DFT results

We ran r2SCAN on Cd4SeSTe2 in Pm (remark: doubtful: it includes the strain energy of another functional's geometry) and found that its energy of mixing from Cd2SeTe and Cd2STe in the R3m structure is 0.109 meV/atom. We ran MS1 on Cd8SeS3Te4 in Pm (remark: doubtful: it includes the strain energy of another functional's geometry) and found that its energy of mixing from Cd2SeTe and Cd2STe in the R3m structure is 0.488 meV/atom.